First-principles data

Task: estimate the r2SCAN result for CoRhV2 (space group P4/mmm).
Answer: calculated band gap 0.00 eV